First-principles data

Pca2₁ Hf₀.₂₅Zr₀.₇₅O₂ with 12.5% Sc on cation sites, compensated by vacancies on 3.12% of O sites, fully relaxed Zr₂₁Hf₇Sc₄O₆₂ supercell, one special quasi-random structure; r2SCAN+rVV10; Q_Bader(Sc), mean: 2.12 e; Q_Bader(Zr), mean: 2.69 e; Q_Bader(Hf), mean: 2.72 e; Q_Bader(O), mean: -1.35 e